{"formula": "Ni3Sn2In", "sg": "Cmcm", "xc": "SCAN", "calculated bandgap [eV]": 0.00}
{"formula": "AgCuHgGeTe4", "sg": "P1", "xc": "DFT (r2SCAN)", "remark": "doubtful: it includes the strain energy of another functional's geometry", "formation enthalpy [eV per atom]": -0.11}
{"formula": "Sn2HgBi2", "sg": "I4/mmm", "xc": "optB86b-vdW", "density of states within about 0.2 eV of the Fermi energy [states/eV per atom]": 0.340}
{"formula": "RbScS2", "sg": "P63/mmc", "xc": "hybrid DFT (HSE06)", "calculated bandgap [eV]": 2.84}
{"formula": "La4Ni3PdO10", "sg": "P-1", "xc": "DFT (PBEsol)", "remark": "doubtful", "cell volume per atom [A^3/atom]": 12.5}
{"formula": "Mg2Ni3Si Laves phase", "case": "ε_[0001] = -3%, uniaxial", "xc": "PBEsol+DMFT", "calculated bandgap [eV]": 0.00}
{"formula": "Pb3Hg2S2Te3", "sg": "Cm", "case": "ε_[010] = +1.6%, uniaxial", "xc": "DFT (PBEsol)", "strain energy per atom [meV per atom]": 0.791, "uniaxial stress (tension positive) [GPa]": 0.577}
{"formula": "Fe7Sn", "sg": "I4/mmm", "case": "-1% uniaxial strain along [001]", "xc": "PET-OMat-S (machine-learned potential)", "strain energy per atom [meV per atom]": 0.216, "uniaxial stress (tension positive) [GPa]": -0.602}
{"formula": "Sc4RhCo2Ag", "sg": "R-3m", "xc": "r²SCAN+rVV10", "calculated bandgap [eV]": 0.00}
{"formula": "fluorite-type AuIn2", "xc": "r²SCAN+SOC", "density of states within about 0.2 eV of the Fermi energy [states/eV per atom]": 0.327, "avg. Fermi velocity v_F [10⁵ m/s]": 11.52}
{"formula": "NaCu2VS4", "sg": "P-42m", "case": "uniaxial [110] strain of +2.4%, laterally clamped", "xc": "hybrid DFT (HSE06)", "average distance from each atom to its closest neighbor [Å]": 2.284, "minimum first-shell coordination distance d_min of S [Å]": 2.168, "largest S–ligand distance in the first coordination shell [Å]": 2.327}
{"formula": "CSe2", "sg": "P42/mnm", "case": "pressure: 4 GPa", "xc": "DFT (LDA)", "electron effective mass m* [mₑ]": 0.56}